Computed values

amorphous mixed oxide of indium, gallium and zinc in the atomic proportions 1:3:6, Zn atom (bonded to 4 O; 3.90 Å from the defect) at an O vacancy with one H 2.3 Å away (charge -1; as H on metal; the missing O was bonded to 1 Ga and 3 Zn; the metals nearest to the vacant site are Ga at 1.5 Å, Zn at 1.7 Å, Zn at 1.7 Å, Zn at 2.6 Å and In at 3.4 Å) | r2SCAN (remark: such values missed their lab check; a learned potential made the glass; metals trap two of the electrons, and in HSE06 such forms are almost never as stable as charge +1) | quadrupole coupling C_Q of ⁶⁷Zn 20.4 MHz | field-gradient asymmetry η 0.51
amorphous InGaZnO4, Zn atom (bonded to 4 O; 3.55 Å from the defect) at an O vacancy with one H 4.1 Å away (charge -1; as H on metal; the missing O was bonded to 2 Ga and 1 Zn; the metals nearest to the vacant site are In at 2.0 Å, In at 2.1 Å, In at 2.4 Å, Ga at 2.8 Å and Ga at 3.5 Å) | r2SCAN (remark: such values missed their lab check; a learned potential made the glass; it may ionize in a larger cell; metals trap two of the electrons, and in HSE06 such forms are almost never as stable as charge +1) | quadrupole coupling C_Q of ⁶⁷Zn 24.6 MHz | field-gradient asymmetry η 0.77
amorphous ternary oxide containing indium and zinc in a mole ratio of 1 to 5, Zn atom (bonded to 4 O at 1.96 to 2.06 Å) (the higher in coupling of 2 such), defect-free, quenched sample 4 | HSE06 on r2SCAN geometries (remark: such values missed their lab check; a learned potential made the glass) | quadrupole coupling C_Q of ⁶⁷Zn 47.1 MHz
amorphous Ga-Zn oxide (Ga:Zn = 1:2), Zn atom (bonded to 4 O; 4.00 Å from the defect) at an O vacancy holding two H (charge 0; as two H on metals; the missing O was bonded to 2 Ga and 1 Zn; nearest metals Zn at 1.7 Å, Ga at 2.3 Å, Ga at 2.3 Å, Zn at 3.4 Å and Ga at 3.4 Å) | r2SCAN (remark: such values missed their lab check; a learned potential made the glass) | quadrupole coupling C_Q of ⁶⁷Zn 30.9 MHz | field-gradient asymmetry η 0.54
amorphous mixed oxide of indium, gallium and zinc in the atomic proportions 5:1:6, Zn atom (bonded to 5 O; 3.19 Å from the defect) at interstitial H (charge +1; as a hydroxyl; nearest metals In at 2.6 Å, In at 2.6 Å, Zn at 2.7 Å, Zn at 2.7 Å and In at 3.0 Å) | LAK on r2SCAN geometries (remark: such values missed their lab check; a learned potential made the glass) | quadrupole coupling C_Q of ⁶⁷Zn 27.8 MHz
amorphous ternary oxide containing indium and zinc in a mole ratio of 1 to 2, Zn atom (bonded to 5 O; 3.99 Å from the defect) at an O vacancy (charge +2; the missing O was bonded to 3 Zn; nearest metals Zn at 2.1 Å, Zn at 2.2 Å, Zn at 2.8 Å, Zn at 2.8 Å and Zn at 3.2 Å) | LAK on r2SCAN geometries (remark: such values missed their lab check; a learned potential made the glass) | quadrupole coupling C_Q of ⁶⁷Zn 12.8 MHz
amorphous In-Ga-Zn oxide (In:Ga:Zn = 1:1:2), Zn atom (bonded to 4 O; 3.31 Å from the defect) at interstitial H (charge +1; as a hydroxyl; nearest metals Ga at 2.5 Å, Zn at 2.6 Å, Ga at 2.7 Å, In at 2.7 Å and In at 2.8 Å) | r2SCAN (remark: such values missed their lab check; a learned potential made the glass; includes a lasting rearrangement of the glass; the sign means little, as η is near 1) | quadrupole coupling C_Q of ⁶⁷Zn 21.0 MHz | field-gradient asymmetry η 0.96
amorphous mixed oxide of indium, gallium and zinc in the atomic proportions 1:1:4, Zn atom (bonded to 4 O; 3.51 Å from the defect) at interstitial H (charge -1; as a hydroxyl; nearest metals Zn at 2.5 Å, In at 2.6 Å, Zn at 2.9 Å, In at 2.9 Å and Zn at 3.4 Å) | HSE06 on r2SCAN geometries (remark: such values missed their lab check; a learned potential made the glass; metals trap two of the electrons, and in HSE06 such forms are almost never as stable as charge +1; includes a lasting rearrangement of the glass) | quadrupole coupling C_Q of ⁶⁷Zn 46.3 MHz
amorphous In-Ga-Zn oxide (In:Ga:Zn = 2:1:3), Zn atom (bonded to 4 O at 1.90 to 2.09 Å), defect-free, quenched sample 5 | r2SCAN (remark: such values missed their lab check; a learned potential made the glass) | quadrupole coupling C_Q of ⁶⁷Zn 25.1 MHz | field-gradient asymmetry η 0.49
amorphous ternary oxide containing gallium and zinc in a mole ratio of 5 to 1, Zn atom (bonded to 4 O at 1.91 to 2.05 Å), defect-free, quenched sample 6 | HSE06 on r2SCAN geometries (remark: such values missed their lab check; a learned potential made the glass) | quadrupole coupling C_Q of ⁶⁷Zn 20.8 MHz
amorphous Ga-Zn oxide (Ga:Zn = 2:1), Zn atom (bonded to 4 O; 3.27 Å from the defect) at interstitial H (charge -1; as a hydroxyl; nearest metals Zn at 2.3 Å, Ga at 2.4 Å, Zn at 2.9 Å, Ga at 2.9 Å and Ga at 3.1 Å) | r2SCAN (remark: such values missed their lab check; a learned potential made the glass; metals trap two of the electrons; includes a lasting rearrangement of the glass) | quadrupole coupling C_Q of ⁶⁷Zn -11.3 MHz | field-gradient asymmetry η 0.87
amorphous In-Ga-Zn oxide (In:Ga:Zn = 3:2:1), Zn atom (bonded to 6 O; 3.59 Å from the defect) at interstitial H (charge -1; as H on metal; nearest metals In at 1.8 Å, In at 2.2 Å, Zn at 2.8 Å, In at 3.2 Å and Ga at 3.4 Å) | r2SCAN (remark: such values missed their lab check; a learned potential made the glass; usually not the lowest form at this charge) | quadrupole coupling C_Q of ⁶⁷Zn 20.3 MHz | field-gradient asymmetry η 0.84
amorphous ternary oxide containing gallium and zinc in a mole ratio of 1 to 5, Zn atom (bonded to 4 O; 3.13 Å from the defect) at an O vacancy (charge 0; the missing O was bonded to 5 Zn; nearest metals Zn at 1.9 Å, Zn at 2.0 Å, Zn at 2.1 Å, Zn at 2.4 Å and Zn at 2.6 Å) | HSE06 on r2SCAN geometries (remark: such values missed their lab check; a learned potential made the glass) | quadrupole coupling C_Q of ⁶⁷Zn 20.3 MHz
amorphous ternary oxide containing gallium and zinc in a mole ratio of 1 to 1, Zn atom (bonded to 4 O; 3.74 Å from the defect) at an O vacancy with one H 4.0 Å away (charge -1; as H on metal; the missing O was bonded to 2 Ga and 2 Zn; the metals nearest to the vacant site are Ga at 1.3 Å, Zn at 1.8 Å, Zn at 2.1 Å, Zn at 3.2 Å and Zn at 3.4 Å) | LAK on r2SCAN geometries (remark: such values missed their lab check; a learned potential made the glass; metals trap two of the electrons) | quadrupole coupling C_Q of ⁶⁷Zn 16.3 MHz
amorphous mixed oxide of indium, gallium and zinc in the atomic proportions 2:1:2, Zn atom (with a share of the trapped electrons; neighbours O at 1.94, 2.04 and 2.06 Å; nearest metal Zn at 2.44 Å; 4.71 Å from the defect) at interstitial H (charge -1; as a hydroxyl; nearest metals Zn at 2.6 Å, In at 2.6 Å, In at 2.9 Å, In at 2.9 Å and In at 3.0 Å) | LAK on r2SCAN geometries (remark: such values missed their lab check; a learned potential made the glass; it may ionize in a larger cell; metals trap two of the electrons, and in HSE06 such forms are almost never as stable as charge +1) | quadrupole coupling C_Q of ⁶⁷Zn -16.4 MHz | field-gradient asymmetry η 0.69
amorphous ternary oxide containing indium and zinc in a mole ratio of 1 to 3, Zn atom (bonded to 4 O; 3.46 Å from the defect) at an O vacancy holding one H (charge -1; as H on metal; the missing O was bonded to 3 In and 1 Zn; nearest metals In at 1.6 Å, In at 2.0 Å, Zn at 2.3 Å, In at 2.7 Å and In at 3.6 Å) | LAK on r2SCAN geometries (remark: such values missed their lab check; a learned potential made the glass; it may ionize in a larger cell; metals trap two of the electrons, and in HSE06 such forms are almost never as stable as charge +1) | quadrupole coupling C_Q of ⁶⁷Zn 25.9 MHz